Calculated properties

Task: estimate the r2SCAN meta-GGA result for Ir6TiMg5 (space group No. 71).
Answer: imaginary part of the interband dielectric function at 3 eV 14 and imaginary part of the interband dielectric function at 5 eV 7.0

Task: estimate the r2SCAN meta-GGA result for Mo3TaTi2 (space group No. 65).
Answer: imaginary part of the interband dielectric function at 3 eV 18 and imaginary part of the interband dielectric function at 5 eV 16